Simulation summary

reaction MoCp2Cl* → MoCp2* + Cl* on Mo(110) / r2SCAN+rVV10//rev-vdW-DF2 (remark: this method puts whole depositions too far uphill) / reaction energy (each species adsorbed separately): -0.31 eV
scission of AlH(CH3)Cl* into AlH(CH3)* and Cl* on γ-TiAl(110) terminated by Al / RPBE//rev-vdW-DF2 (remark: this method puts whole depositions too far uphill) / reaction energy (each species adsorbed separately): 0.16 eV
bare Cu(111), reaction [C5H7O2]* + Ta(NMe2)5 → NMe2* + [C5H7O2]Ta(NMe2)4* (Ta(NMe2)5 = pentakis(dimethylamido)tantalum) at a full inhibitor layer of acetylacetone (enol) (bound by Hacac → C5H7O2* + ½ H2; 2.7 per nm²), less one molecule per cell,, 1.48 nm² cell / r2SCAN+rVV10 (remark: not checked against measurements; a product has no bond to the surface, and might desorb) / reaction energy (from the separated reactants to the adsorbed products): -1.83 eV
CHCHC(O)CHCC + O → CCHC(O)CHCC + OH reaction with all species adsorbed on Rh(211) / r2SCAN+rVV10//rev-vdW-DF2 (remark: not checked against measurements; the slab's lower magnetic state isn't used) / reaction energy (each species adsorbed separately): -0.33 eV
(111) surface of aluminum carrying 0.9 H per nm² on the terrace, etch step *AlH + *H → AlH2(g) (the Al is an adatom, and takes H from the terrace), 1.10 nm² cell / r2SCAN+rVV10 (remark: not checked against measurements; the initial surface has a lower form; the open-shell product is less sure) / reaction energy (to the separated products): 1.85 eV
amorphous HfO2 with 6.7 OH per nm², reaction [C6H13S]* + Hf(NMe2)4 → NMe2* + [C6H13S]Hf(NMe2)3 (Hf(NMe2)4 = tetrakis(dimethylamido)hafnium) at a full inhibitor layer of hexanethiol (bound by HexSH + OH* → C6H13S* + H2O; 4.2 per nm²), 1.19 nm² cell / ωB97M-V//r2SCAN+rVV10 (remark: not checked against measurements; one patch of a glass that a learned potential made; the separated products may be too high) / reaction energy (from the separated reactants to the separated products): 2.19 eV
amorphous Al2O3 with 7.2 OH/nm², reaction O-H* + Si3H8 → O-SiH2(SiH3)* + SiH4, 1.11 nm² cell / HSE06-D3(BJ)//r2SCAN+rVV10 (remark: not checked against measurements; one patch of a glass that a learned potential made; other bonds change too; the slab has a lower form) / reaction energy (from the separated reactants to the adsorbed products): -1.78 eV / reaction energy (from the separated reactants to the separated products): -1.37 eV / desorption energy of the gaseous product: 0.41 eV
splitting of chemisorbed CH3C(CH)NCH into adsorbed CH2C(CH)NCH and a hydrogen adatom on Si-terminated CoSi2(111) / rev-vdW-DF2 (remark: not checked against measurements) / reaction energy (each species adsorbed separately): 0.45 eV
a-Si3N4 with an areal density of 4.3 per nm² for NH2 and 4.3 per nm² for NH, reaction N-H* + AlMe3 → N-AlMe2* + CH4 (AlMe3 = trimethylaluminium), 1.16 nm² cell / HSE06-D3(BJ)//r2SCAN+rVV10 (remark: not checked against measurements; its edge-sharing tetrahedra may be unusually reactive; one patch of a glass that a learned potential made; the slab has a lower form) / reaction energy (from the separated reactants to the adsorbed products): -1.74 eV / reaction energy (from the separated reactants to the separated products): -1.53 eV / reaction energy (from the separated reactants to the separated products, with the surface annealed): -2.37 eV / desorption energy of the gaseous product: 0.21 eV
CH2CH* dissociation to C2H2* + H* at the (111) surface of platinum / RPBE//rev-vdW-DF2 (remark: not checked against measurements) / reaction energy (each species adsorbed separately): 0.11 eV
δ-Ni2Si(100) (axes b < a < c), Ni-terminated: cyclo[CH(SiI2)CHCHCHCH]* → cyclo[CH(SiI)CHCHCHCH]* + I* / r2SCAN+rVV10//rev-vdW-DF2 (remark: not checked against measurements) / reaction energy (each species adsorbed separately): -0.33 eV
F loss from SiClF3* to give SiClF2* and F* on the Si-terminated (10-11) facet of hexagonal-phase MoSi2 / r2SCAN+rVV10//rev-vdW-DF2 (remark: not checked against measurements) / reaction energy (each species adsorbed separately): -0.30 eV
amorphous Al2SiO5, reaction Si-O + H2O → Si-OH + H-O of one molecule with one Si-O bond, at one 1.6 Å bond picked as typical, with the attacked Si bonded to 4 O, and the leaving O to 2 Si at an angle of 137° to the bond / rev-vdW-DF2 on r2SCAN+rVV10 geometries (remark: the same calculation in r2SCAN+rVV10 missed its lab check on reaction energies; a learned potential made the glass; other bonds change too; the search is unsure in glasses with a metal; the attacked bond doesn't fully break) / reaction energy (from the free gas and the empty glass, negative if favourable): 0.84 eV
amorphous TiO2 with 4.1 OH/nm², reaction O-H* + Ru(EtCp)(NC4H4) → O-Ru(NC4H4)* + EtCpH (Ru(EtCp)(NC4H4) = (ethylcyclopentadienyl)(pyrrolyl)ruthenium), 1.46 nm² cell / rev-vdW-DF2//r2SCAN+rVV10 (remark: not checked against measurements; one patch of a glass that a learned potential made; other bonds change too) / reaction energy (from the separated reactants to the separated products): 3.15 eV / desorption energy of the gaseous product: 3.06 eV
reaction Ti(NH2)(Cp)* + H* → Ti(NH2)* + CpH* on N/Ti-terminated TiN(100) / optB88-vdW//rev-vdW-DF2 (remark: this method puts whole depositions too far uphill) / reaction energy (each species adsorbed separately): 2.29 eV
bare Co(0001), reaction Ru(EtCp)2 → C14H17Ru* + H* (by C-H scission; Ru(EtCp)2 = bis(ethylcyclopentadienyl)ruthenium), 0.84 nm² cell / r2SCAN+rVV10 (remark: not checked against measurements) / reaction energy (from the separated reactants to the adsorbed products): -1.51 eV
CH3C(O)2CHC(CH2)O + O → CH3C(O)2CHC(CH)O + OH reaction with all species adsorbed on Ru(10-15) / RPBE//rev-vdW-DF2 (remark: not checked against measurements) / reaction energy (each species adsorbed separately): 0.66 eV
the reaction (CH3)3CNH2* → CH3C(CH2)(CH3)NH2* + H* on Ni(111) / r2SCAN+rVV10//rev-vdW-DF2 (remark: not checked against measurements) / reaction energy (each species adsorbed separately): 0.03 eV
splitting of chemisorbed CH2C(CH2)NH2 into adsorbed CH2C(CH2)NH and a hydrogen adatom on Si-terminated NiSi2(111) / optB88-vdW//rev-vdW-DF2 (remark: not checked against measurements) / reaction energy (each species adsorbed separately): -0.33 eV
reaction Al(C2H5)(dmap)* → Al(dmap)* + C2H5* on Al-terminated θ-CuAl2(001), dmap: 1-dimethylamino-2-propoxide / rev-vdW-DF2 (remark: this method puts whole depositions too far uphill) / reaction energy (each species adsorbed separately): 0.23 eV
cyclo[CH2CH2CH2CH2CH]* ⟶ cyclo[CH2CH2CH2CHCH]* + H* on Al3Ta(110) with Al termination / r2SCAN+rVV10//rev-vdW-DF2 (remark: not checked against measurements) / reaction energy (each species adsorbed separately): 0.81 eV
SiClF3* ⟶ SiClF2* + F* at the Si-terminated (011) facet of RhSi (MnP structure type, lattice constants b < a < c) / r2SCAN+rVV10//rev-vdW-DF2 (remark: not checked against measurements) / reaction energy (each species adsorbed separately): -1.20 eV
cyclo[CH(SiCl3)CHCHCHCH](ads) → cyclo[CH(SiCl2)CHCHCHCH](ads) + Cl(ads) on the mixed Ru/Si-terminated (110) surface of CsCl-structured RuSi / RPBE//rev-vdW-DF2 (remark: not checked against measurements) / reaction energy (each species adsorbed separately): -0.05 eV
reaction TiCpCl3* → Ti(cyclo[CCHCHCHCH])Cl3* + H* on Si-terminated C49-TiSi2(021) (axes a < c < b) / r2SCAN+rVV10//rev-vdW-DF2 (remark: this method puts whole depositions too far uphill) / reaction energy (each species adsorbed separately): -0.72 eV
reaction Al(MeCp)I* → AlI* + (MeCp)* on Al/Sc-terminated Al3Sc(111) / r2SCAN+rVV10//rev-vdW-DF2 (remark: this method puts whole depositions too far uphill; an adsorbate has partly split) / reaction energy (each species adsorbed separately): -0.50 eV
methylated a-SiO2 (SiOCH model) with 2.8 Si-CH3 and 1.4 OH per nm², reaction AcOH → OAc* + H* (by O-H scission, opening one of the surface's Si-O bonds; AcOH = acetic acid), 1.45 nm² cell / r2SCAN+rVV10 (remark: not checked against measurements; one patch of a glass that a learned potential made; the slab may have a lower form) / reaction energy (from the separated reactants to the adsorbed products): -0.05 eV
B- and P-doped silica glass with B:P:Si = 3:2:14 (simulated as Si28B6P4O75), reaction B-O + NH3 → B-NH2 + H-O of one molecule with one B-O bond, at one 1.36 Å bond picked for a low product, with the attacked B bonded to 3 O, and the leaving O to 1 B and 1 Si at an angle of 149° to the bond / rev-vdW-DF2 on r2SCAN+rVV10 geometries (remark: the same calculation in r2SCAN+rVV10 missed its lab check on reaction energies; the glass is a bond-switching model; other bonds change too) / reaction energy (from the free gas and the empty glass, negative if favourable): -0.68 eV
elementary step SiClI3* → SiClI2* + I* at the Co/Si-terminated (100) surface of CoSi / optB88-vdW//rev-vdW-DF2 (remark: not checked against measurements; an adsorbate has partly split) / reaction energy (each species adsorbed separately): -0.53 eV
porous organosilicate glass (SiCOH) with two methyl groups to three Si (modelled as Si27C18O45H54), reaction Si-CH3 + HCl → Si-Cl + CH4 of one molecule with one Si-CH3 bond, mean over 3 typical bonds / rev-vdW-DF2 on r2SCAN+rVV10 geometries (remark: the same calculation in r2SCAN+rVV10 missed its lab check on reaction energies; the glass is a bond-switching model) / reaction energy (from the free gas and the empty glass, with the by-product removed to the gas, negative if favourable): -0.94 eV
hydrogenated amorphous SiC with 42 atomic percent hydrogen (simulated as Si40C44H60), reaction Si-Si + H2O → Si-OH + H-Si of one molecule with one Si-Si bond, mean over 3 typical bonds / r2SCAN on r2SCAN+rVV10 geometries (remark: the same calculation in r2SCAN+rVV10 missed its lab check on reaction energies; the glass is a bond-switching model; many such bonds gave no path) / reaction energy (from the free gas and the empty glass, negative if favourable): 0.24 eV
Si32P4O74 model of phosphosilicate glass with one phosphorus atom per eight silicon atoms, reaction Si-O + HBr → Si-Br + H-O of one molecule with one Si-O bond, mean over 3 typical bonds / r2SCAN+rVV10 (remark: this method missed its lab check on reaction energies; the glass is a bond-switching model; at some sites the attacked bond doesn't fully break) / reaction energy (from the free gas and the empty glass, negative if favourable): 1.05 eV
(001)-(2×1) surface of Si with a Ge surface layer one atom thick, clean away from the reaction site, reaction C(CH3)3* → H* + CH2C(CH3)2(g) (β-hydride elimination; the group's β H atom goes to a surface Ge atom that is two bonds from its site) at the two atoms of one dimer (Ge-C(CH3)3 and Ge-H), 2.36 nm² cell / RPBE//r2SCAN+rVV10 (remark: not checked against measurements; a state with two lone dangling bonds may have a lower, spin-polarized form) / reaction energy (to the adsorbed products, before desorption): 0.89 eV